Simulation summary

Crystal  Symmetry  Theory  Plasma frequency [eV]  Rms Fermi velocity [×10⁵ m/s]  Resistivity times mean free path [×10⁻¹⁶ Ω m²]  Lowest plasma frequency [eV]  Highest plasma frequency [eV]  Resistivity times mean free path along best axis [×10⁻¹⁶ Ω m²]
ordered PdSn0.75Si0.25  Pm  r2SCAN  5.04  8.32  16.7  4.81  5.41  15.2
HfVGe  I4/mmm  r2SCAN  3.24  4.52  22.3  1.46  3.83  16.4